Simulation summary

formula  case  method  remark  O 1s binding energy shift in the initial-state approximation, relative to the O mean in the pristine film [eV]  initial-state O 1s core-level shift (CLS) from the same atom's binding energy in the pristine structure [eV]
melt-quenched amorphous InGaZnO4 (quench rate 270 K/ps)  O atom (bonded to 2 In and 1 Zn; to 2 In and 2 Zn without the defect; 2.90 Å from the defect) at interstitial H (charge +1; as a hydroxyl; nearest metals In at 2.7 Å, Zn at 2.8 Å, In at 2.8 Å, In at 3.1 Å and In at 3.1 Å)  r2SCAN meta-GGA  not checked against measurements; a learned potential made the glass; includes a lasting rearrangement of the glass; without the cell's charged background, about 0.2 eV higher per unit of positive charge; with the core hole its sign may differ  -0.14  -0.51